Simulation summary

Formula; Case; Theory; Result
first intermediate in the aqueous cleavage of the Zn-O bond of Zn(OH)(H2O)2-OGa(OH)2(H2O) (a cluster model of an oxide of In, Ga, Zn or Sn, such as IGZO or ITO) by HF2⁻; "3 further explicit waters, etchant at 1 mol/L, a path on which the metal first binds the new group; at this point: with the bond whole and a new group other than water on the metal"; ωB97M-V/SMD//B3LYP-D4; "WBI of the Zn–O bond to the leaving group 0.15; IAO charge on the central Zn atom 1.58 e; IAO charge on the leaving O -0.98 e; Wiberg bond index of the newly formed Zn–F bond 0.19"
second transition state in the aqueous cleavage of the Zn-O bond of Zn(OH)(H2O)2-OZn(OH)(H2O)2 (a cluster model of an oxide of In, Ga, Zn or Sn, such as IGZO or ITO) by oxalic acid; "3 further explicit waters, etchant at 1 mol/L, a path on which the metal first binds the new group; at this point: Zn-O forms"; ωB97M-V/SMD//B3LYP-D4; "WBI of the Zn–O bond to the leaving group 0.18; IAO charge on the central Zn atom 1.56 e; IAO charge on the leaving O -1.09 e"
first transition state in the aqueous cleavage of the Zn-O bond of Zn(OH)(H2O)2-OIn(OH)2(H2O) (a cluster model of an oxide of In, Ga, Zn or Sn, such as IGZO or ITO) by HF2⁻; "3 further explicit waters, etchant at 1 mol/L, a path on which the metal first binds the new group; at this point: Zn-F forms"; ωB97M-V/SMD//B3LYP-D4; "WBI of the Zn–O bond to the leaving group 0.15; IAO charge on the central Zn atom 1.56 e; IAO charge on the leaving O -1.02 e; Wiberg bond order of the Zn–F bond being formed 0.04"